compound  space group  case  functional  remark  result
fluorite-type NiSi2  -  Sc on the Ni site  r²SCAN  not checked against measurements  isotropic principal value of the elastic dipole (positive if it expands the crystal) 22.5 eV
CuAl2  I4/mcm  randomly placed interstitial C atoms, 2.9 per 100 lattice sites, atoms at rest, averaged over directions  PBEsol + Kubo-Greenwood  not checked against measurements  residual resistivity 25.3 μΩ cm; residual resistivity per defect concentration 8.9 μΩ cm per % of sites
cassiterite (SnO2)  -  H interstitial next to a Sn vacancy, charge state -3  r²SCAN  such values missed their lab check, which had only other elements  initial-state Sn 3d binding-energy shift from the perfect crystal (one atom 2.8 Å from the defect's centre) -1.15 eV; initial-state Sn 3d binding-energy shift from the perfect crystal (one atom 3.2 Å from the defect's centre) -0.73 eV; initial-state Sn 3d binding-energy shift from the perfect crystal (one atom 3.5 Å from the defect's centre, the lower in value of 2 sorts there) -1.63 eV; initial-state Sn 3d binding-energy shift from the perfect crystal (one atom 3.5 Å from the defect's centre, the higher in value of 2 sorts there) -1.15 eV; initial-state Sn 3d binding-energy shift from the perfect crystal (one atom 3.6 Å from the defect's centre) -1.14 eV; initial-state Sn 3d binding-energy shift from the perfect crystal (one atom 3.9 Å from the defect's centre) -1.15 eV
polar orthorhombic (Pca21) Hf0.5Zr0.5O2 with Mg on 3.12% of the cation sites and compensating vacancies on 1.56% of the O sites  -  (001) film at -1% biaxial strain, one quasi-random Zr16Hf15MgO63 cell  r2SCAN+rVV10  -  mean Born effective charge of Mg 2.26 e; mean Born effective charge of Hf 5.21 e; mean Born effective charge of Zr 5.31 e; mean Born effective charge of O -2.62 e
clean Si(001)-2×1  -  reaction B2H6(g) → BH3* + BH3* (dissociative adsorption; the two halves go to opposite ends of two neighbouring dimers) at whichever two nearby dimer atoms give the lowest path (bare Si and bare Si), 2.36 nm² cell  r2SCAN+rVV10  -  length of the new B-Si bond in the product (shorter of two) 2.01 Å; length of the new B-Si bond in the product (longer of two) 2.04 Å
F-covered monoclinic HfO2(-111), 18.3 F atoms/nm²  -  ligand transfer F* + SiCl4 → Cl* + SiFCl3, which hands Cl to a top Hf atom (originally bonded to 5 F and 3 O), lateral cell area of 1.31 nm²  HSE06-D3(BJ)//r2SCAN+rVV10  not checked against measurements; other bonds change too; the product has a lower form; the starting site has a lower form; the surface is metastable, as it has a lower form  reaction energy (from the separated reactants to the separated products) 0.66 eV; desorption energy of the gaseous product 0.92 eV
a-InGaZnO (In:Ga:Zn = 2:3:1)  -  Ga atom (bonded to 4 O; 2.38 Å from the defect) at interstitial H (charge -1; as a hydroxyl; nearest metals Ga at 2.4 Å, In at 2.6 Å, Ga at 2.6 Å, In at 3.0 Å and Zn at 3.1 Å)  HSE06 on r2SCAN geometries  such values missed their lab check; a learned potential made the glass; metals trap two of the electrons, and in HSE06 such forms are almost never as stable as charge +1  quadrupole coupling C_Q of ⁷¹Ga 22.0 MHz
AlN (10-10) facet with one Al–NH2 bond per top Al and one N–H bond per top N  -  reaction N-AlMeCl* + H → N-AlCl(CH2)* + H2 (hydrogen abstraction by a radical; following N-H* + AlMe2Cl → N-AlMeCl* + CH4; the grafted Al is bonded to one N and one NH2 of the surface), periodic cell with a 0.93 nm² cross section  r2SCAN+rVV10  -  H-H distance at the transition state (a bond that the reaction forms) 0.95 Å; C-H distance at the transition state (a bond that the reaction breaks) 1.34 Å; lower bound on the transition state's imaginary frequency 1054 cm-1
wurtzite GaN  -  H interstitial next to Fe on the Ga site, charge +1, spin 5/2, about C3v symmetry, nucleus: Ga with 4 N at 1.90 to 2.01 Å and 1 Fe at 2.65 Å, 2.65 Å from the atom with the most spin, mean of 3 alike  DD-PBE0 on HSE06 geometries  the isotropic part lacks core polarization  isotropic ⁶⁹Ga hyperfine coupling a 2.01 MHz; axial ⁶⁹Ga hyperfine coupling b (A∥ = a + 2b) 0.84 MHz
a-InGaZnO (In:Ga:Zn = 1:1:4)  -  O atom (neighbours Zn at 1.99 Å (which has 4 O), Zn at 2.01 Å (4 O), Zn at 2.11 Å (4 O), In at 2.18 Å (6 O)), quenched sample no. 4, free of defects, convolved with a 1 eV broadening function, energies calibrated on the observed peak of ZnO  LAK with a full core hole on r2SCAN geometries  not checked against measurements; a learned potential made the glass  peak cross-section of the O K-edge absorption (1st of 3 peaks) 1.10 Mb; peak cross-section of the O K-edge absorption (2nd of 3 peaks) 0.72 Mb; peak cross-section of the O K-edge absorption (3rd of 3 peaks) 0.39 Mb
Ti(OH)3-NHTi(OH)3 + H2O reaction (aq, Ti–N cleavage, cluster model of oxidized Ti nitride surface)  -  model with 3 extra explicit waters, bond hydrolysis in pure water  ωB97M-V/SMD//B3LYP-D4  this method missed its lab check; includes the metal's uptake of water; the metal may hold too few waters; forms with a further bridge, which can be much lower, were left out  Gibbs energy of the reactant complex relative to the separated reactants (25 °C) -15.3 kJ/mol; Gibbs energy of the transition state relative to the separated reactants (Ti-N breaks, 25 °C) 3.3 kJ/mol; Gibbs energy of the product complex relative to the separated reactants (25 °C) -52.4 kJ/mol
free pair of neutral cadmium and iridium atoms  -  lowest-energy state found, with respect to the isolated atoms  scalar-relativistic ωB97M-V  not checked against measurements; lacks spin-orbit coupling, which matters here  interaction energy (1.1 Å apart) 181.4 eV; interaction energy (1.2 Å apart) 117.8 eV; interaction energy (1.3 Å apart) 76.72 eV; interaction energy (1.4 Å apart) 50.09 eV; interaction energy (1.5 Å apart) 32.76 eV; interaction energy (1.6 Å apart) 21.35 eV
amorphous In-Zn oxide (In:Zn = 1:3)  -  O atom (neighbours Zn at 1.95 Å (which has 4 O), Zn at 2.07 Å (4 O), Zn at 2.08 Å (4 O), In at 2.11 Å (5 O); 2.44 Å from the defect) at an O vacancy (charge 0; the missing O was bonded to 3 In and 1 Zn; nearest metals In at 2.0 Å, In at 2.0 Å, In at 2.7 Å, Zn at 2.7 Å and Zn at 2.9 Å)  HSE06 ΔSCF on r2SCAN geometries  not checked against measurements; a learned potential made the glass; it may ionize in a larger cell  core-level O 1s binding-energy shift (relative to its element's mean in the defect-free film) 0.50 eV
WSi2  -  step along [1-11] on the (110) surface, C11b structure, unreconstructed, one layer high, from the vicinal (3 2 -1) surface with terraces 9.8 Å wide, third lowest-energy edge termination in PBEsol at midway chemical potentials, whose least coordinated atom is W with 5 neighbours, with 1 fewer Si atom per period than the crystal and its terraces would have  r2SCAN+rVV10 on rescaled PBEsol geometries  such dipoles came out smaller than the few measured ones  step dipole moment per period (positive if it lowers the work function) 0.317 D
Pca21-phase HfO2 with Ta on 12.5% and vacancies on 3.12% of the cation sites, the vacancies compensating the dopant charge  -  σ = 0, single SQS configuration, Hf27Ta4O64  HSE06  not checked against measurements  Hill bulk modulus 196 GPa; Hill shear modulus 110 GPa
gas-phase negative ion formation via e⁻ + BeI2 → BeI + I⁻  -  -  CCSD(T)//ωB97X-D3(BJ)  not checked against measurements  thermochemical threshold energy at 0 K 1.03 eV
tetragonal (P42/nmc) Hf0.5Zr0.5O2 with Gd on 3.12% of the cation sites, Sc on 3.12% of the cation sites and compensating vacancies on 1.56% of the O sites  -  stress-free, one quasi-random Hf15Zr15GdScO63 cell  r2SCAN+rVV10  -  volume per cation site 33.34 Å³
Cu(111) with an adatom  -  reaction Cu(HCOO)2* → Cu(HCOO)2(g) at the added Cu atom (originally bonded to 3 Cu), 1.37 nm² cell  rev-vdW-DF2//r2SCAN+rVV10  not checked against measurements; a state may be metastable  desorption energy of the etch product 2.43 eV
gas-phase ion-pair dissociation e⁻ + SiHI2 → SiHI⁺ + I⁻ + e⁻  -  -  ωB97M-V//ωB97X-D3(BJ)  not checked against measurements  thermochemical threshold energy at 0 K 7.61 eV
polar o-phase (Pca21) ZrO2 (100) film with 8 layers of metal ions and vacuum on both sides  -  P ∥ c, 2 × (O → 2 F) per face, 26 Å² cell  r2SCAN+rVV10  not checked against measurements  spacing between cation layers 1 and 2 (counted from the surface, mean of both faces) 2.662 Å; spacing between cation layers 2 and 3 (counted from the surface, mean of both faces) 2.635 Å; spacing between cation layers 3 and 4 (counted from the surface, mean of both faces) 2.635 Å; spacing between cation layers 4 and 5 (counted from the surface, mean of both faces) 2.635 Å
amorphous SiO2 with 4.1 OH per nm²  -  reaction [C4H10O2Si]H* + MoO2Cl2 → [C4H10O2Si]MoO2Cl* + HCl at a full inhibitor layer of butyltrihydroxysilane (bound by Si(nBu)(OH)3 + H* → SiC4H11O2* + H2O; 2.8 per nm²), less one molecule per cell,, 1.45 nm² cell  optB88-vdW//r2SCAN+rVV10  not checked against measurements; one patch of a glass that a learned potential made; the slab has a lower form  reaction energy (from the separated reactants to the adsorbed products) -0.85 eV
antipolar HfO2 (orthorhombic, Pbca, No. 61) with cation-site occupancies of 3.12% Al and 3.12% Gd and a compensating O-site vacancy fraction of 1.56%  -  σ = 0, single SQS configuration, Hf30AlGdO63  LDA  not checked against measurements  energy relative to the polar Pca21 phase -20.6 meV per formula unit
TiN(111) with a full NH adlayer extending the nitrogen sublattice  -  surface N atom (bonded to 3 Ti, and to Hf of the adsorbate; level with the adsorbate-free surface's top heavy atom) beside the adsorbed product of the step N-H* + HfCl4 → N-HfCl3* + HCl, surface coverage 1.08 nm⁻²  r2SCAN ΔSCF on r2SCAN+rVV10 geometries  its lab check passed, but had no case like this; an idealized termination; the product may have lower forms  core-level N 1s binding energy (from the Fermi level, calibrated to one measured line) 395.99 eV; core-level N 1s binding-energy shift (relative to the substrate's own line) -1.23 eV; initial-state part of the N 1s shift (relative to the substrate's own line) -1.26 eV; final-state (screening) part of the N 1s shift (relative to the substrate's own line) 0.03 eV
C2 on Si-terminated TaSi2(10-12)  -  -  rev-vdW-DF2  -  net Bader charge on the adsorbate -2.57 e; work function change on adsorption (one adsorbate per 1.53 nm²) 0.03 eV; highest harmonic wavenumber of the adsorbate 986 cm-1
the aqueous cleavage of the Si-Si bond of SiH(OSiH3)(SiH3)-SiH3 (a cluster model of silicon's native oxide) by HF  -  3 further explicit waters, etchant at 1 mol/L, associative path  ωB97M-V/SMD//B3LYP-D4  this method missed its lab check  Gibbs energy of the reactant complex relative to the separated reactants (25 °C) 31.3 kJ/mol; Gibbs energy of the first transition state relative to the separated reactants (Si-F forms and 2 H transfers, 25 °C) 52.4 kJ/mol; Gibbs energy of the intermediate relative to the separated reactants (adduct, 25 °C) 43.6 kJ/mol; Gibbs energy of the second transition state relative to the separated reactants (Si-Si breaks and 2 H transfers, 25 °C) 86.4 kJ/mol; Gibbs energy of the product complex relative to the separated reactants (25 °C) -84.2 kJ/mol
As1 Ge1 Se1  Pnna, orthorhombic  Ni interstitial  DD-RSH-CAM  a lower state may be missing; less sure for a partly filled d or f shell; this method missed its lab check  transition level above valence band (+2/+1) 1.27 eV; transition level below conduction band (+2/+1) 1.21 eV
Al(NCO) + H⁺ + 2e⁻ channel in the electron ionization of gas-phase AlH(NCO)  -  -  PBE0-D3(BJ)//ωB97X-D3(BJ)  not checked against measurements  thermochemical threshold energy at 0 K 15.25 eV
Ba3 Pb5  Cmcm, orthorhombic  r2SCAN-relaxed structure, b < a < c  LAK  -  product ρλ of resistivity and mean free path (constant mean free path, along a) 47.3 ×10⁻¹⁶ Ω m²; product ρλ of resistivity and mean free path (constant mean free path, along b) 34.9 ×10⁻¹⁶ Ω m²; product ρλ of resistivity and mean free path (constant mean free path, along c) 35.9 ×10⁻¹⁶ Ω m²; product ρλ of resistivity and mean free path (constant mean free path, from the conductivity's mean over directions) 38.6 ×10⁻¹⁶ Ω m²
clean W(110) surface  -  reaction HfCp2Me2 → Hf(C5H5)2Me* + Me* (HfCp2Me2 = bis(cyclopentadienyl)dimethylhafnium) at a full inhibitor layer of butanal (bound by butanal → C4H7O* + ½ H2; 4.0 per nm²), at a gas pressure of 10 Pa, in a 1.48 nm² simulation cell  transition-state theory on optB88-vdW//r2SCAN+rVV10  not checked against measurements; a product has no bond to the surface, and might desorb; from a constrained structure, not a true saddle; other bonds change too; the inhibitors move aside, over an unknown barrier; the top may be a constrained point on the way into the layer; with estimated vibrations  log10 of the reverse rate constant in s⁻¹ (250 °C) -1.1
GaAs  F-43m  ordered alloy with Zn on 1 of 8 Ga sites, neutral Ga7ZnAs8 cell of symmetry F-43m, in tension along [111], other stresses relaxed  r²SCAN  -  transverse strain (along [1-10], at 1% tensile strain) -0.2 %; transverse strain (along [1-10], at 2.5% tensile strain) -0.6 %; transverse strain (along [1-10], at 5% tensile strain) -1.0 %; transverse strain (along [1-10], at 7.5% tensile strain) -1.5 %; transverse strain (along [1-10], at 10% tensile strain) -1.7 %; transverse strain (along [1-10], at 12.5% tensile strain) -1.9 %
aluminum on the indium site with added hydrogen near the interface of a-HfO2 on a-In2O3  -  3.0 Å into the a-In2O3 from interface 1  HSE06  one site in one model  net spin moment (charge state +2) 1 μB; largest Hirshfeld spin of one atom, on O (charge state +2) 0.53 μB
perovskite phase of LaGaO3  -  stress-free Pnma crystal, a ≤ b ≤ c along the pseudocubic cell edges  LDA  the same calculation in PBEsol on the r2SCAN+rVV10 structure missed its lab check  optical permittivity along a 4.96; optical permittivity along b 5.06; optical permittivity along c 5.06